First-principles data

At the transition-state theory on rev-vdW-DF2//r2SCAN+rVV10 level, the reaction O-SiH2(NHtBu)* + H2O2 → O-SiH(NHtBu)(OH)* + H2O (oxidant's insertion; following O-H* + SiH2(NHtBu)2 → O-SiH2(NHtBu)* + tBuNH2; the grafted Si is bonded to one O of the surface) on α-cristobalite SiO2(101) with 4.9 single silanols per nm² (1.63 nm² cell) (remark: not checked against measurements) shows a base-10 log of the elementary-step rate constant, in s⁻¹, from the adsorbed initial state at 300 °C of 3.7 and a base-10 log of the elementary-step rate constant, in s⁻¹, from the adsorbed initial state at 400 °C of 4.9.